First-principles data

* single Cr atom on unsupported 1H-phase TaS2 monolayer with one substitutional O at an upper-face S site, transition state for permeation through the layer: rev-vdW-DF2 shortest chromium–tantalum distance 2.43 Å, deformation energy, E_def, of the 2D sheet 3.83 eV